Calculated properties

formula  space group  case  theory  result  measured
BiTeF  P6₃mc  -  PBE0-1/3+SOC  calculated band gap 2.20 eV  -
B2 RhMn  -  +1.6% biaxial strain in the (110) plane  DFT-HSE06  density of states within about 0.2 eV of the Fermi level 0.430 states/eV per atom; spin polarisation near the Fermi level -2.96 %; largest spin moment on one atom 4.324 μB; energy relative to the unstrained cell 6.421 meV/atom; mean in-plane stress, positive in tension 4.188 GPa  unstrained RhMn (tetragonal CuAu (L1_0) type, P4/mmm): ordered moment = 2.3 μB (for Mn, 77 K, neutron diffraction)
germanium tetrafluoride  I-43m  at 4 GPa  MACE-MPA-0+D3(BJ) (machine-learned potential)  lowest optical phonon at the zone centre (negative if imaginary) 159.9 cm⁻¹  -
LiCu2Si  Fm-3m  -  AM05  formation energy -0.25 eV/atom  -